Within r2SCAN+rVV10//rev-vdW-DF2, CH3O on Ru(0001) with 2.9 preadsorbed PF3 per nm² (cell cross-section 1.02 nm^2) (remark: the same calculation in rev-vdW-DF2 missed its lab check on clean surfaces) is found to have a formation energy E_f with respect to gaseous CH4, H2O and H2 of 0.32 eV and a ΔΔE_ads vs. clean surface (positive = weaker binding) of 0.00 eV.